| Compound | Case | Theory | Remark | Result |
|---|---|---|---|---|
| amorphous In-Ga-Zn oxide (In:Ga:Zn = 4:1:1) | O atom (bonded to 4 In; 3.37 Å from the defect) at an O vacancy (charge 0; the missing O was bonded to 3 In and 1 Zn; nearest metals Zn at 1.9 Å, In at 2.0 Å, In at 2.1 Å, In at 2.3 Å and In at 3.7 Å) | DFT-r2SCAN | such values missed their lab check; a learned potential made the glass; it may ionize in a larger cell | quadrupole coupling C_Q of ¹⁷O -3.00 MHz; field-gradient asymmetry η 0.39 |
| amorphous SiO2 with one added Co atom | in charge state +2, E_F = (E_VBM + E_CBM)/2, averaged over the most favourable site per cell | DFT-r2SCAN | not checked against measurements; a learned potential made the glass | solution energy (against bulk Co) 3.87 eV; solution energy (against a free Co atom) -0.76 eV |
| hydroxylated α-Al2O3(0001), with 15.3 bridging OH per nm² | N atom (in C10H24MoN3; bonded to 2 C and Mo; accepting an H bond from O) of the adsorbed product of the step O-H* + Mo(NtBu)2(NMe2)2 → O-Mo(NtBu)2(NMe2)* + HNMe2, coverage 0.73 per nm² | PBEsol ΔSCF on r²SCAN+rVV10 geometries | its lab check passed, but had no case like this; the product may have lower forms | core-level N 1s binding energy (from the vacuum level of the adsorbate-free surface, calibrated to one measured line) 402.98 eV |
| cubic scandium oxide | V_Sc-V_O pair, most stable geometry for each charge state | DD-r²SCAN | not checked against measurements | relaxation volume (charge -1, Fermi level at the valence band top) 5.2 Å³; relaxation volume (charge -1, Fermi level at the conduction band bottom) 3.9 Å³; slope of the formation energy with tensile biaxial strain in the (001) plane (charge -1, Fermi level at the valence band top, minimum over orientations) -95 meV/%; slope of the formation energy with tensile biaxial strain in the (001) plane (charge -1, Fermi level at the valence band top, maximum over orientations) -57 meV/%; slope of the formation energy with tensile strain under uniaxial stress along [110] (charge -1, Fermi level at the valence band top, minimum over orientations) -73 meV/%; slope of the formation energy with tensile strain under uniaxial stress along [110] (charge -1, Fermi level at the valence band top, maximum over orientations) 30 meV/% |
| gas-phase reaction CH3CH(CH3)NH2 → CH3CHCH3 + NH2 | - | a collision-limit estimate on ωB97M(2)//PBE0-D3(BJ) with Lindemann falloff | not checked against measurements | log10 of an upper bound on the rate constant in s⁻¹ (300 °C, in 100 Pa of N2) -13.7 |
| bare TiN(100) versus amorphous SiO2 with 4.1 OH per nm² | initial uptake of isopropoxodimethylaluminium with no inhibitor, precursor at 10 Pa | transition-state theory on rev-vdW-DF2//r²SCAN+rVV10 (no better than guessing on published processes) | this method missed its lab check on sticking probabilities; first steps on ideal surfaces, not a film's selectivity; one patch of a glass that a learned potential made; the reference surface relaxed to a lower form; the slab has a lower form; this approach missed its lab check on selectivity; uptake on SiO2 may be too high; uptake on TiN(100) may be too high | log10 of the uptake rate on TiN(100) over that on SiO2 (150 °C) 0.0; log10 of the uptake rate on TiN(100) over that on SiO2 (250 °C) 0.0 |
| Cu2O(100) with 5.6 bridging OH per 100 Å² (model for the native oxide on copper) | MoCl5 adsorbed on a full inhibitor layer of ethanol (bound by EtOH + OH* → C2H5O* + H2O; 5.6 per nm²), A = 1.43 nm² per cell | r²SCAN+rVV10 | not checked against measurements; the adsorbed precursor is ionized, so this holds only at about one per cell | molecular adsorption energy (negative if bound) -1.11 eV |
| Cl⁻ + SiHCl⁺ ion-pair channel of gas-phase SiHCl2 under electron impact | - | ωB97M-V//ωB97X-D3(BJ) | not checked against measurements | thermochemical threshold energy at 0 K 8.79 eV |
| Mg-substituted wurtzite ZnO (50% of all cation sites) with substitution limited to every second c-plane cation layer | no applied stress or strain, modeled with a Zn24Mg24O48 cell | DFT-HSE06 | not checked against measurements | electromechanical coupling kt² 14.4 % |
| H_i in a-In-Ga-O (In:Ga = 2:1) | mean over O sites coordinated by 3 In and 1 Ga | DFT-r2SCAN | a learned potential made the glass; not checked against measurements | energy relative to the average O site (charge +1) 0.16 eV |
| aqueous SiF3-H + HF reaction (Si-H cleavage) | 3 additional explicit water molecules, 1 M etchant, associative mechanism | ωB97M-V/C-PCM//B3LYP-D4 | this method missed its lab check; the change with temperature is unreliable | log10 of the Eyring rate per bond in s⁻¹ (80 °C, 1 mol/L of etchant) 2.4 |
| AlH(CH3)F adsorbed on Al-terminated Al3Ta(110) | - | optB88-vdW//rev-vdW-DF2 | the same calculation in rev-vdW-DF2 missed its lab check on binding energies | harmonic free energy of adsorption at 10 Pa (200 °C) -0.62 eV; harmonic free energy of adsorption at 10 Pa (300 °C) -0.34 eV; harmonic free energy of adsorption at 10 Pa (400 °C) -0.07 eV |
| F atom loss from gaseous BHF2 to form BHF | - | ωB97M-V//ωB97X-D3(BJ) | not checked against measurements | bond dissociation energy at 0 K 7.44 eV |
| the reactant complex of the gas-phase reaction Al(CH3)3 + cyclo[OSiH2OSiH2OSiH2] → Al(OSiH2OSiH2OSiH2CH3)(CH3)2 | singlet; second reactant: a molecular model of a siloxane ring of three Si; surface modeled: silica | ωB97M-V//ωB97X-D3(BJ) | not checked against measurements | enthalpy at 298 K relative to the separated reactants -59.4 kJ/mol |
| bare Ir(111) | Cl atom (bonded to 3 Ir of the surface) of adsorbed atomic Cl, coverage 0.98 per nm² | r²SCAN ΔSCF on r²SCAN+rVV10 geometries | not checked against measurements | core-level Cl 2p3/2 binding-energy shift (relative to Cl bonded to H in gaseous HCl, after adding the adsorbate-free surface's work function) -3.00 eV; initial-state part of the Cl 2p3/2 shift (relative to Cl bonded to H in gaseous HCl, after adding the adsorbate-free surface's work function) 1.81 eV; final-state (screening) part of the Cl 2p3/2 shift (relative to Cl bonded to H in gaseous HCl, after adding the adsorbate-free surface's work function) -4.81 eV |
| step in which surface-bound Al(CH3CH(CH2)CH3)3 and ScCl3 react to leave Al(CH3CH(CH2)CH3)3Cl and ScCl2 bound to the (111) face of Al3Sc terminated by aluminum and scandium | - | rev-vdW-DF2 | this method puts whole depositions too far uphill | reaction energy (each species adsorbed separately) 1.07 eV |
| baddeleyite (zirconia) | Ru_Zr defect, spin-polarized, total moment 2 μB at charge state +2 and 3 μB at charge state +1 | DFT-r2SCAN | the spin is unsure; a lower electronic state was found; such energies were too low in their lab check | vertical emission energy if radiative (electron capture at charge +2) 2.69 eV |
| Si₂Ge≡Ge• centre near the SiO2/relaxed Si0.5Ge0.5(001) interface | 0.9 Å into the Si0.5Ge0.5 from interface 1, total charge 0, reaction: Ge• + H2O → Ge-OH + H | DFT-r2SCAN | one path at one site in one model; the released atom ends up bonded, not free; the products have a lower arrangement; not checked against measurements | energy of the final state relative to the neutral dangling bond alone and H2O in the gas 0.34 eV |
| amorphous GaZnO_x (Ga/Zn = 5/1) | Ga atom (with a share of the trapped electrons; neighbours O at 1.85, 1.97 and 2.01 Å; nearest metal Ga at 2.58 Å; 1.45 Å from the defect) at an O vacancy (charge 0; the missing O was bonded to 3 Ga; nearest metals Ga at 1.4 Å, Ga at 1.5 Å, Ga at 2.1 Å, Ga at 3.2 Å and Ga at 3.3 Å) | DFT-r2SCAN | not checked against measurements; a learned potential made the glass; with the core hole its sign may differ | initial-state Ga 1s binding-energy shift (relative to its element's mean in the defect-free film) 0.27 eV; initial-state Ga 1s binding-energy shift (relative to the same atom without the defect) 0.29 eV |
| clean Si(100)-p(2×2) with buckled dimers | C atom (in C2F3O2; bonded to 3 F and C) of reacted CF3COOH (split into C2F3O2 (on Si) and H (on Si)), adsorption density 0.85 nm⁻² | HSE06 ΔSCF on r²SCAN+rVV10 geometries | other products may be lower; less sure, as electrons probably drifted into a level that the hole pulls down | core-level C 1s binding energy (from the vacuum level of the adsorbate-free surface, calibrated to one measured line) 296.75 eV |
| aqueous etch step in which acetic acid breaks the Ge-O bond of the GeO2 model cluster Ge(OH)3-OGe(OH)3 | 3 additional explicit water molecules, 1 M etchant, associative mechanism | ωB97M-V/SMD//B3LYP-D4 | this method missed its lab check; the change with temperature is unreliable | Gibbs energy barrier at 80 °C (largest rise from the reactants or any minimum reached first) 62.3 kJ/mol; log10 of the Eyring rate per bond in s⁻¹ (80 °C, 1 mol/L of etchant) 3.7 |
| amorphous ZrO2 between TiN(001) electrodes | O atom (bonded to 2 Zr at 1.99 to 2.16 Å and 1 Ti at 2.03 Å; 2.0 Å into the amorphous ZrO2 from the electrode's outer plane) in a stack | r²SCAN ΔSCF | atoms' shifts narrowly missed their lab check; one small model of the interface; the stack has a lower, rebuilt form; the shift's zero is unsure by a few tenths of an eV | core-level O 1s binding-energy shift (relative to the mean line 3 to 5.5 Å from the metal in the amorphous ZrO2) -0.38 eV |
| substrate-free Hf0.5Zr0.5O2 film 5 cation layers thick, cut parallel to the (100) plane of the monoclinic P21/c crystal | bare, with alternating planes of hafnium and zirconium | r²SCAN+rVV10 | not checked against measurements | surface energy (mean of both faces) 2.29 J/m2; energy relative to the bulk monoclinic (P21/c) phase 782.8 meV per cation; magnitude of the difference between its faces' vacuum levels 0.23 eV |
| interstitial O in a stack of monoclinic HfO2(001) between Ti3AlC(001) electrodes | 4.1 Å inside the electrode from interface 1, 7.5×10¹³ per cm² | DFT-HSE06 | one site in one model; run without spin; only its sign was checked against measurements | shift of the electron barrier (positive if the effective work function rises) -0.01 eV |